| compound | case | method | remark | result |
|---|---|---|---|---|
| wet-etch step in which H3PO4 in water breaks the Al-Sb bond of the AlSb cluster model Al(OH)2(H2O)-SbH2 | with 3 extra explicit water molecules and 1 M etchant, route where the new group first attaches to the metal | r²SCAN-D4/SMD//B3LYP-D4 | this method missed its lab check; includes the metal's uptake of water; the metal may hold too few waters | Gibbs energy of the reactant complex relative to the separated reactants (25 °C) -28.9 kJ/mol; Gibbs energy of the first transition state relative to the separated reactants (Al-O forms, 25 °C) 9.0 kJ/mol; Gibbs energy of the first intermediate relative to the separated reactants (with the bond whole and a new group other than water on the metal, 25 °C) -47.3 kJ/mol; Gibbs energy of the second transition state relative to the separated reactants (Al-Sb breaks, 25 °C) -15.1 kJ/mol; Gibbs energy of the second intermediate relative to the separated reactants (with the bond broken and a new group other than water on the metal, 25 °C) -34.9 kJ/mol; Gibbs energy of the third transition state relative to the separated reactants (H transfer, 25 °C) -38.5 kJ/mol |
| aqueous cleavage of the Si-O bond of SiF3-OSi(CH3)3 (a cluster model of a silylated oxide or low-k film) by HF with H3O⁺ | explicit solvation by 3 extra waters, 1 molar etchant in preassociated form, associative channel | ωB97M-V/C-PCM//B3LYP-D4 | this method missed its lab check | Gibbs energy of the reactant complex relative to the separated reactants (25 °C) 48.7 kJ/mol; Gibbs energy of the first transition state relative to the separated reactants (Si-F forms and H transfer, 25 °C) 80.7 kJ/mol; Gibbs energy of the first intermediate relative to the separated reactants (adduct, 25 °C) 59.3 kJ/mol; Gibbs energy of the second transition state relative to the separated reactants (H transfer, 25 °C) 50.6 kJ/mol; Gibbs energy of the second intermediate relative to the separated reactants (adduct, 25 °C) 35.6 kJ/mol; Gibbs energy of the third transition state relative to the separated reactants (Si-O forms, 25 °C) 47.7 kJ/mol |
| aqueous oxidation of the Si-H bond of Si(OSiH3)3-H (a cluster model of silicon's native oxide) by H2O2 with NH3 | microsolvated by 3 additional waters, 1 M etchant with its components preassociated, oxidation via a stepwise route | LC-ωPBE-D3(BJ)/SMD//B3LYP-D4 | this method missed its lab check | Gibbs energy of the reactant complex relative to the separated reactants (25 °C) 38.5 kJ/mol; Gibbs energy of the first transition state relative to the separated reactants (Si-O forms, 25 °C) 64.4 kJ/mol; Gibbs energy of the intermediate relative to the separated reactants (adduct, 25 °C) 35.9 kJ/mol; Gibbs energy of the second transition state relative to the separated reactants (H-O forms, Si-H breaks and O-O breaks, 25 °C) 109.7 kJ/mol; Gibbs energy of the product complex relative to the separated reactants (25 °C) -437.5 kJ/mol |
| HF attack in aqueous solution that breaks the Si–Si bond of SiHF-Si on a (100)-type edge of a ten-atom silicon cage passivated with hydrogen | 1 M etchant, 3 more waters treated explicitly, associative channel | r²SCAN-D4/SMD//B3LYP-D4 | this method missed its lab check | Gibbs energy of the reactant complex relative to the separated reactants (25 °C) 26.6 kJ/mol; Gibbs energy of the first intermediate relative to the separated reactants (adduct, 25 °C) 30.8 kJ/mol; Gibbs energy of the second transition state relative to the separated reactants (Si-Si breaks, 25 °C) 72.7 kJ/mol; Gibbs energy of the second intermediate relative to the separated reactants (with the bond broken and a new group on the center, 25 °C) 59.7 kJ/mol; Gibbs energy of the product complex relative to the separated reactants (25 °C) -48.2 kJ/mol |
| the aqueous cleavage of the Sn-O bond of Sn(CH3)(OH)2-OSn(OH)2CH3 (a cluster model of a tin-oxo resist) by H2O2 (keeping its O-O bond) | 3 further explicit waters, etchant at 1 mol/L, a path on which the metal first binds the new group | LC-ωPBE-D3(BJ)/SMD//B3LYP-D4 | this method missed its lab check; includes the metal's uptake of water; the metal may hold too few waters; forms with a further bridge, which can be much lower, were left out | Gibbs energy of the reactant complex relative to the separated reactants (25 °C) -0.9 kJ/mol; Gibbs energy of the first transition state relative to the separated reactants (Sn-O forms and 2 H transfers, 25 °C) 4.0 kJ/mol; Gibbs energy of the first intermediate relative to the separated reactants (with the bond whole and a new group other than water on the metal, 25 °C) -3.4 kJ/mol; Gibbs energy of the second transition state relative to the separated reactants (2 H transfers, 25 °C) 18.9 kJ/mol; Gibbs energy of the second intermediate relative to the separated reactants (with the bond whole and a new group other than water on the metal, 25 °C) 3.5 kJ/mol; Gibbs energy of the third transition state relative to the separated reactants (Sn-O breaks, 25 °C) 19.2 kJ/mol |
| Si(CH3)3–OH + HF (aqueous Si–O cleavage, low-k organosilicate cluster model) | extra explicit H2O: 3, etchant: 1 mol/L, pathway: direct, no adduct | ωB97M-V/SMD//B3LYP-D4 | this method missed its lab check | Gibbs energy of the reactant complex relative to the separated reactants (25 °C) 24.5 kJ/mol; Gibbs energy of the transition state relative to the separated reactants (Si-F forms and Si-O breaks, 25 °C) 97.5 kJ/mol; Gibbs energy of the product complex relative to the separated reactants (25 °C) 1.5 kJ/mol |
| Si–Cl bond cleavage by F⁻ in Si(SiH3)3–Cl (a cluster model of halogen-etched silicon) in aqueous solution | 1 further explicit water, etchant at 1 mol/L, associative path | ωB97M-V/C-PCM//B3LYP-D4 | this method missed its lab check; with so few waters the separated reactants lie too high, so the etchant seems too reactive | Gibbs energy of the reactant complex relative to the separated reactants (25 °C) 19.4 kJ/mol; Gibbs energy of the intermediate relative to the separated reactants (adduct, 25 °C) -75.9 kJ/mol; Gibbs energy of the product complex relative to the separated reactants (25 °C) -79.3 kJ/mol |
| aqueous cleavage of the Si-H bond of Si-H on the dimer of a nine-atom cage cut from Si(100) and capped with H (a cluster model of silicon) by HF2⁻ | 1 M etchant, 3 more waters treated explicitly, associative channel | PBE0-D3(BJ)/SMD//B3LYP-D4 | this method missed its lab check | Gibbs energy of the reactant complex relative to the separated reactants (25 °C) 30.9 kJ/mol; Gibbs energy of the first transition state relative to the separated reactants (Si-F forms, 25 °C) 92.2 kJ/mol; Gibbs energy of the intermediate relative to the separated reactants (adduct, 25 °C) 67.3 kJ/mol; Gibbs energy of the second transition state relative to the separated reactants (Si-H breaks and H transfer, 25 °C) 107.9 kJ/mol; Gibbs energy of the product complex relative to the separated reactants (25 °C) -3.3 kJ/mol |